Calculated properties

When zinc-blende GaN [F4̄3m] (+2.25% [001] uniaxial strain) is calculated with DFT-LDA, the mean electronic relative permittivity is 6.213 and the long-wavelength refractive index (mean over directions) is 2.493. Experiment gives unstrained GaN (zinc blende, F-43m) an electronic permittivity of 5.35 (single crystal, 300 K) and a refractive index of 2.3 (infrared).

When ordered Ga₀.₅Al₀.₅Bi [P4̄m2] (cell parameters taken from GaAlSb₂) is calculated with optB88-vdW (remark: doubtful), the shear modulus (Hill average) is 17.46 GPa, the Young's modulus (Hill average) is 47.62 GPa, the elastic constant C11 is 83.45 GPa, the elastic constant C12 is 41.54 GPa, the elastic constant C13 is 49.14 GPa and the elastic constant C33 is 75.54 GPa.

When ordered AlTa₀.₅Nb₀.₅O₄ [Cm] ((010)-plane biaxial strain: -2.4%) is calculated with HSE06@PBE, the calculated band gap is 5.7 eV.

We ran DFT (PBEsol) on ordered Sc₀.₅Al₁.₅YN₃ [P3m1] and found that its hole mass (harmonic mean over directions) is 3.142 m_e.

When NbW₂CN₂ [P6̄m2] (+2.4% [0001] uniaxial strain) is calculated with DFT-LDA, the density of states within about 0.2 eV of the Fermi level is 0.305 states/eV per atom, the energy relative to the unstrained cell is 13.42 meV/atom and the uniaxial stress, positive in tension is 17.69 GPa.

When TiSnSi2O8 [P-4m2] is calculated with PBE+U, the volume is 22 Å³ per atom.

We ran r2SCAN+D4 on ordered GaSe₀.₅S₀.₅ [P6̄m2] and found that its formation energy is -0.7 eV per atom.

We ran DFT (PBE) on ordered In₀.₅Ga₀.₅P₀.₅Sb₀.₅ [Pmm2] ((100)-plane biaxial strain: -2.4%) and found that its volume is 27 Å³ per atom.

We ran PBE+D3(BJ) on ScBi₂SbTe₆ [R3m] and found that its volume is 32 Å³ per atom.

We ran DFT (PBEsol) on Cd2STe [R-3m] and found that its density of states within about 0.2 eV of the Fermi level is 0.251 states/eV per atom and its mean Fermi velocity is 5.404 10⁵ m/s.

When Ba₃PbNb₂O₉ [P6₃/mmc] ((0001)-plane biaxial strain: -0.5%) is calculated with DFT (PBEsol), the volume is 16 Å³ per atom.

When SrGa₂P₂ [P6₃/mmc] is calculated with PET-OMAD-S (machine-learned potential), the shear modulus (Hill average) is 45.11 GPa, the Young's modulus (Hill average) is 108.0 GPa, the elastic constant C11 is 120.3 GPa, the elastic constant C12 is 32.48 GPa, the elastic constant C13 is 26.64 GPa and the elastic constant C33 is 121.8 GPa.

We ran PET-OMAD-S (machine-learned potential) on TaTi₃Si₄ [Pmmm] and found that its shear modulus (Hill average) is 49.56 GPa and its Young's modulus (Hill average) is 133.1 GPa.

We ran PBEsol+D3(BJ) on ordered CdTe₀.₅Se₀.₅ [P4̄m2] ((001)-plane biaxial strain: -1.5%) and found that its volume is 30 Å³ per atom.

When ordered InP₀.₂₅As₀.₅Sb₀.₂₅ [Cm] is calculated with DFT (PBE), the lowest optical phonon at the zone centre (negative if imaginary) is 37.02 cm⁻¹.

We ran HSE06@PBE on ordered In₀.₅Al₀.₅Sb [P3m1] and found that its calculated band gap is 1.1 eV.

We ran PET-OMat-S (machine-learned potential) on Ta2Hf3Si [P63/mmc] and found that its formation energy is 0.0 eV per atom.

When Sr2MnO4 [I4/mmm] (+2% uniaxial strain along [110]) is calculated with PET-OMat-S (machine-learned potential), the energy relative to the unstrained cell is 2.742 meV/atom and the uniaxial stress, positive in tension is 3.182 GPa.

We ran PET-OMat-S (machine-learned potential) on ordered Sn₀.₁Si₀.₄Ge₀.₅ [I4̄] (-0.8% [001] uniaxial strain) and found that its energy relative to the unstrained cell is 0.428 meV/atom and its uniaxial stress, positive in tension is -0.715 GPa.

When ZrSiC2 [P3m1] is calculated with revPBE, the calculated band gap is 0.8 eV.

When ordered Ge₀.₅Si₀.₅O₂ [C222₁] (+1% [001] uniaxial strain) is calculated with DFT (PBEsol), the mean electron effective mass is 0.53 electron masses.

We ran DFT (PBEsol) on ScTaO4 [Cmmm] and found that its density is 6.779 g/cm³, its mean distance to the nearest neighbour is 1.997 Å, its lattice constant a is 6.660 Å, its lattice constant b is 6.853 Å, its lattice constant c is 3.112 Å and its mean distance from the Sc site to its 6 nearest neighbours is 2.097 Å.

When Pb2Sn2TeSSe2 [P4/mmm] (+0.75% biaxial strain in the (100) plane) is calculated with r2SCAN+rVV10, the volume is 29 Å³ per atom.

When CdHgTe2 [P-4m2] (+1% biaxial strain in the (100) plane) is calculated with SevenNet-0+D3(BJ) (machine-learned potential), the lowest optical phonon at the zone centre (negative if imaginary) is 20.67 cm⁻¹.